Calculated properties

Boltzmann equation in r²SCAN run on Na6Ni3Si34 (R-3m), temperature: 300 (remark: without scattering by electrons; metallic, and in good metals electrons carry most of the heat; the lattice part leaves out scattering by electrons, so may be too high) finished: mean lattice thermal conductivity in r2SCAN at 300 K = 3.99 W/(m K), lattice thermal conductivity in its worst direction at 300 K by the Boltzmann equation in r2SCAN = 3.71 W/(m K), ratio of the best direction's lattice thermal conductivity to the worst's at 300 K by the Boltzmann equation in r2SCAN = 1.23
r2SCAN run on Ti5N6 (C2/m) finished: net moment = 0.00 μB per atom
derived from harmonic phonons (r²SCAN, with PBEsol+U's Born charges) run on Ni10Si3O16 (R-3m) finished: harmonic heat capacity per volume at 298 K by r2SCAN = 3.22 MJ/(m³·K)
r²SCAN+rVV10 run on K2SrHgSb2 (Pmc21) finished: bulk modulus = 27 GPa